DFT results

Calculations on PtWSe4 [P2/m] (at a pressure of 1.5 GPa) with rVV10 yield a volume of 21.9 Å³/atom.